DFT results

formula; system; functional; remark; isotropic La-139 hyperfine coupling of the atom with the most spin (charge state -1) [MHz]
V_O defect in the interface region of a-La2O3 on a-SiO2; a-La2O3 side, 4.0 Å from interface 2, site with 4 La nearest neighbors; HSE06; "one site in one model; this method missed its lab check"; 426.5